An F atom (in F4Mo; bonded to Mo; F-Mo 1.80 Å) of reacted MoF6 (split into F4Mo (on Hf and O) and 2 × F (on Hf)) on clean (001) face of HfO<sub>2</sub> in the monoclinic phase (coverage 0.95 × 10¹⁴ cm⁻²) was studied in r²SCAN on r²SCAN+rVV10 geometries (remark: the surface is metastable, as it has a lower form; other products may be lower), where its net Bader charge of the fluorine atom in the ground state equals -0.52 e.